{"formula": "amorphous SiO2 with 4.1 OH per nm²", "case": "bis(cyclopentadienyl)dimethylhafnium adsorbed on a full inhibitor layer of acetic acid (bound by AcOH + OH* → C2H3O2* + H2O; 3.4 per nm²), less one molecule per cell,, 1.45 nm² cell", "xc": "transition-state theory on r2SCAN+rVV10", "remark": "not checked against measurements; one patch of a glass that a learned potential made; the slab has a lower form; with estimated vibrations", "Arrhenius activation energy E_a,des for desorption of the intact molecule, T = 250 °C [eV]": 0.66, "log10 of the desorption prefactor of the molecularly adsorbed species in s⁻¹ at 250 °C": 17.8, "log10 of the first-order rate constant for molecular desorption in s⁻¹ at 150 °C": 9.9, "log10 of the first-order rate constant for molecular desorption in s⁻¹ at 250 °C": 11.4, "log10 of the first-order rate constant for molecular desorption in s⁻¹ at 350 °C": 12.4}